First-principles data

compound & space group & system & theory & result \\
\hline
Ni9CdIn2 & P-3m1 & on the lattice of Pt9CdIn2 & PBEsol & density of states within about 0.4 eV of the Fermi energy 1.601 states/eV per atom; degree of spin polarisation around EF -46.31 %; highest spin moment of any atom 0.370 Bohr magnetons \\
Mg3PtPd2 & P4/mmm & - & BEEF-vdW & density of states within about 0.4 eV of the Fermi energy 0.306 states/eV per atom \\